Computed values

Formula; Space group; Case; Theory; Remark; Result
CoCu2Al3; P3m1; (11-20) surface, 6.8 Å film; r2SCAN; -; "mean nearest-neighbor separation 2.427 angstrom; slab thickness between the outermost nuclei 5.630 angstrom; closest atom–atom distance 2.360 angstrom"
(10-10) hexagonal FeCo4Pt surface; #191; 3.5 Å film; PBEsol; -; "mean nearest-neighbor separation 2.248 angstrom; slab thickness between the outermost nuclei 2.116 angstrom; closest atom–atom distance 2.116 angstrom"
LaRuZn; -; (10-10)-oriented film, about 12 Å thick (on the ordered crystal's own axes), with Nd for the outermost La; PBEsol; -; "mean nearest-neighbor separation 2.623 angstrom; thickness between the outermost atoms 10.59 angstrom; separation between a replacement atom and the closest atom in the rest of the thin film 2.459 angstrom"
Ca3W2N6; -; (101)-oriented film, about 8 Å thick (on the ordered crystal's own axes), with As for the outermost N; PBEsol; -; "mean nearest-neighbor separation 2.046 angstrom; thickness between the outermost atoms 9.319 angstrom; separation between a replacement atom and the closest atom in the rest of the thin film 2.436 angstrom"
(10-10) hexagonal Yb3AuIn3Ge2 surface; #189; 12.6 Å film; r2SCAN; -; "mean nearest-neighbor separation 2.864 angstrom; slab thickness between the outermost nuclei 11.34 angstrom; closest atom–atom distance 2.741 angstrom"
(100) tetragonal MgTl2SiTe4 surface; #121; 16.7 Å film; HSE06; -; "mean nearest-neighbor separation 2.801 angstrom; slab thickness between the outermost nuclei 15.69 angstrom; closest atom–atom distance 2.507 angstrom"
(010) monoclinic Ru2Co3Ni2 surface; #8; 7.1 Å film; PBEsol; -; "mean nearest-neighbor separation 2.413 angstrom; slab thickness between the outermost nuclei 5.255 angstrom; closest atom–atom distance 2.379 angstrom"
Hf3ZrFe4; P4/mmm; (110) surface, 11.0 Å film; r2SCAN; -; "mean nearest-neighbor separation 2.642 angstrom; slab thickness between the outermost nuclei 9.102 angstrom; closest atom–atom distance 2.536 angstrom"
(11-20) hexagonal Ca3InO surface; #194; 6.8 Å film; r2SCAN; -; "mean nearest-neighbor separation 2.534 angstrom; slab thickness between the outermost nuclei 6.756 angstrom; closest atom–atom distance 2.321 angstrom"
(11-20) trigonal InAl2P2Sb surface; #156; 4.1 Å film; r2SCAN; -; "mean nearest-neighbor separation 2.392 angstrom; slab thickness between the outermost nuclei 3.349 angstrom; closest atom–atom distance 2.286 angstrom"
GaNbO4; P2/c; (001) surface, 12.4 Å film; HSE06; -; "mean nearest-neighbor separation 1.888 angstrom; slab thickness between the outermost nuclei 11.52 angstrom; closest atom–atom distance 1.798 angstrom"
(110) tetragonal MgPtIn surface; #107; 14.7 Å film; r2SCAN; -; "mean nearest-neighbor separation 2.772 angstrom; slab thickness between the outermost nuclei 12.57 angstrom; closest atom–atom distance 2.676 angstrom"
(001) orthorhombic Pt6Ni5P surface; #71; 5.7 Å film; r2SCAN; -; "mean nearest-neighbor separation 2.511 angstrom; slab thickness between the outermost nuclei 4.483 angstrom; closest atom–atom distance 2.436 angstrom"
(10-11) trigonal PtAg2 surface; #164; 11.4 Å film; r2SCAN; -; "mean nearest-neighbor separation 2.759 angstrom; slab thickness between the outermost nuclei 10.88 angstrom; closest atom–atom distance 2.683 angstrom"
(100) monoclinic Pt2Pd2Ni5 surface; #12; 10.4 Å film; PBEsol; -; "mean nearest-neighbor separation 2.454 angstrom; slab thickness between the outermost nuclei 9.361 angstrom; closest atom–atom distance 2.345 angstrom"
(110) cubic Ba2YOsO6 surface; #225; 5.9 Å film; r2SCAN; not the ground state; "mean nearest-neighbor separation 2.101 angstrom; slab thickness between the outermost nuclei 5.107 angstrom; closest atom–atom distance 1.850 angstrom"